Nb(Si) in low cristobalite (SiO2) (dopant: Nb, 25%) was studied in HSE06 (remark: doubtful), where its largest local magnetic moment (spin contribution) equals 0.439 Bohr magnetons. trigonal LaRuSbO6 (space group #149) was studied in r²SCAN, where its largest local magnetic moment (spin contribution) equals 1.307 Bohr magnetons. Fe substituting for Rh (site 4 of 5) in Ru7Rh5 (space group P3m1) (20% Fe) was studied in HSE06, where its largest local magnetic moment (spin contribution) equals 3.499 Bohr magnetons. Within PBEsol, the (0 1 0) surface of monoclinic Ba2NiB2O6 (space group #12) (film thickness 7.9 Å) is found to have a largest local magnetic moment (spin contribution) of 1.563 Bohr magnetons. The (1 0 0) surface of monoclinic Mg4NiO5 (space group #12) (film thickness 4.3 Å) was studied in r²SCAN, where its largest local magnetic moment (spin contribution) equals 1.174 Bohr magnetons. NaMoIn2F6 (space group P4/mmm) was studied in r²SCAN, where its largest local magnetic moment (spin contribution) equals 2.552 Bohr magnetons. Within r²SCAN, Ti2MnF9 (space group P-3m1) is found to have a largest local magnetic moment (spin contribution) of 4.390 Bohr magnetons. Within r²SCAN+D3(BJ)-ATM, the (001) surface of Cs2VF4 (space group I4/mmm) (21.9 Å film) (remark: not the ground state) is found to have a largest local magnetic moment (spin contribution) of 2.417 Bohr magnetons.